We ran DFT (r2SCAN) on ZrNb5C6 (C2/m) and found that its V/N is 12 Å³/atom. We ran DFT (r2SCAN) on Nd1 O6 Sc2 Y1 (I-4m2, #119) and found that its V/N is 16 Å³/atom. When Co2 Hf1 O6 Sn1 (P3, #143) is calculated with r2SCAN+U+rVV10, the V/N is 11 Å³/atom. We ran r2SCAN+U on Cu3 Ni1 O12 Si4 (P2/m, #10) and found that its V/N is 12 Å³/atom.